DFT results

According to r²SCAN+D3(BJ), rhombohedral MgSnBr$_6$ (space group R$\bar{3}$) (remark: without LO-TO splitting) has a highest Γ-point phonon frequency of 227 1/cm. At the r2SCAN level, tetragonal BaMgSF$_2$ (space group P4mm) (remark: without LO-TO splitting) shows a highest Γ-point phonon frequency of 322 1/cm. At the PBEsol level, rhombohedral Ga$_3$Al$_2$P$_2$Sb$_3$ (space group R3m) ((0001)-plane biaxial strain: +1%, cell clamped out of plane) (remark: without LO-TO splitting) shows a highest Γ-point phonon frequency of 368 1/cm. At the MACE-MPA-0 (machine-learned potential) level, V6IrNi (space group Pm-3) (remark: without LO-TO splitting) shows a highest Γ-point phonon frequency of 204 1/cm. According to PBEsol, orthorhombic Na$_3$H$_2$F (space group Immm) (under 1.5 GPa) (remark: without LO-TO splitting) has a highest Γ-point phonon frequency of 863 1/cm. According to PET-OMat-S (machine-learned potential), orthorhombic In$_3$SbTe$_2$ (space group Immm) (under 0.5 GPa) (remark: without LO-TO splitting) has a highest Γ-point phonon frequency of 111 1/cm. At the PET-MAD-S 1.6 (machine-learned potential) level, tetragonal SrMgAl$_3$ (space group I$\bar{4}$m2) (remark: without LO-TO splitting) shows a highest Γ-point phonon frequency of 338 1/cm. At the r2SCAN level, tetragonal SrMgAu$_2$Sn (space group I$\bar{4}$m2) (remark: without LO-TO splitting) shows a highest Γ-point phonon frequency of 221 1/cm. At the PET-OMat-S (machine-learned potential) level, cubic Ge$_3$Sb$_4$ (space group Fd$\bar{3}$m) (remark: without LO-TO splitting) shows a highest Γ-point phonon frequency of 173 1/cm. At the PBEsol level, MgZn2S3 (space group P3m1) (+1% biaxial strain in the (0001) plane, other dimensions held) (remark: without LO-TO splitting) shows a highest Γ-point phonon frequency of 370 1/cm. According to HSE06, cubic YCuPdIn (space group F$\bar{4}$3m) (fixed YPtPdIn cell) (remark: without LO-TO splitting) has a highest Γ-point phonon frequency of 172 1/cm. At the r2SCAN level, orthorhombic InSnSb$_2$ (space group Cmmm) (remark: without LO-TO splitting) shows a highest Γ-point phonon frequency of 133 1/cm.